Simulation summary

* α-Ga2O3 (R-3c) with Ce on 1.56% of the Ga sites (6.5×10²⁰ cm⁻³), periodic array of neutral dopants, at the undoped r2SCAN lattice, no spin-orbit coupling: LAK on r2SCAN geometries (remark: not checked against measurements; dopant states pin the Fermi level, so the carrier count is an estimate) net magnetic moment per dopant 0.93 Bohr magnetons, Ce magnetic moment 0.92 Bohr magnetons, contribution of Ce's neighbours to the magnetic moment -0.04 Bohr magnetons
* HfS2 (P-3m1) with Ta on 11.1% of the Hf sites (1.7×10²¹ cm⁻³), bulk layered crystal, periodic array of neutral dopants, at the undoped r2SCAN+rVV10 lattice, no spin-orbit coupling: TASK on r2SCAN+rVV10 geometries (remark: not checked against measurements; its carriers are neither clearly free nor bound) net magnetic moment per dopant 1 Bohr magnetons, Ta magnetic moment 0.52 Bohr magnetons, contribution of Ta's neighbours to the magnetic moment -0.07 Bohr magnetons
* InAlP$_{2}$ (space group P-4m2) with 12.5% of the In atoms replaced by Ge (1.4×10²¹ cm⁻³), ordered-alloy model without spin-orbit coupling, periodic arrangement of neutral dopant atoms, undoped bulk r2SCAN cell dimensions: TASK on r2SCAN geometries (remark: not checked against measurements) net magnetic moment per dopant 0.89 Bohr magnetons, Ge magnetic moment 0.19 Bohr magnetons, contribution of Ge's neighbours to the magnetic moment 0.26 Bohr magnetons
* diamond (Fd-3m) with 0.781% of the C atoms replaced by Ga (1.4×10²¹ cm⁻³), periodically repeated neutral dopants, lattice constants fixed at the undoped r2SCAN values, no SOC: HSE06 on r2SCAN geometries (remark: not checked against measurements; unreliable, as the coarse k-mesh may polarize the carriers falsely; its carriers are neither clearly free nor bound) net magnetic moment per dopant 1 Bohr magnetons, Ga magnetic moment 0.15 Bohr magnetons, contribution of Ga's neighbours to the magnetic moment 0.30 Bohr magnetons
* ZnO (P63mc) with Mn on 2.78% of the Zn sites (1.2×10²¹ cm⁻³), periodic array of neutral dopants, at the undoped r2SCAN lattice, no spin-orbit coupling: HSE06 on r2SCAN geometries (remark: not checked against measurements) net magnetic moment per dopant 5 Bohr magnetons, Mn magnetic moment 4.50 Bohr magnetons, contribution of Mn's neighbours to the magnetic moment 0.16 Bohr magnetons
* HfS2 (P-3m1) with As on 5.56% of the S sites (1.7×10²¹ cm⁻³), bulk layered crystal, periodic array of neutral dopants, at the undoped r2SCAN+rVV10 lattice, no spin-orbit coupling: TASK on r2SCAN+rVV10 geometries (remark: not checked against measurements; its carriers are neither clearly free nor bound) net magnetic moment per dopant 0.86 Bohr magnetons, As magnetic moment 0.25 Bohr magnetons, contribution of As's neighbours to the magnetic moment 0.05 Bohr magnetons
* ZnSe (F-43m) with As replacing 1.56% of the Se atoms (3.4×10²⁰ cm⁻³), periodically repeated neutral dopants, lattice constants fixed at the undoped r2SCAN values, no SOC: TASK on r2SCAN geometries (remark: not checked against measurements; its carriers are neither clearly free nor bound) net magnetic moment per dopant 0.47 Bohr magnetons, As magnetic moment 0.08 Bohr magnetons, contribution of As's neighbours to the magnetic moment 0.04 Bohr magnetons
* Cl-doped 2H-MoS$_{2}$ (P63/mmc) with 1% of S sites substituted (3.7×10²⁰ cm⁻³), 3D bulk layered phase, charge-neutral ordered dopants, undoped r2SCAN+rVV10 cell, dopant site with only a mirror plane (m), no spin-orbit: LAK on r2SCAN+rVV10 geometries (remark: not checked against measurements; another form is close in energy, and other methods may prefer it) net magnetic moment per dopant 1 Bohr magnetons, Cl magnetic moment 0.07 Bohr magnetons, contribution of Cl's neighbours to the magnetic moment 0.96 Bohr magnetons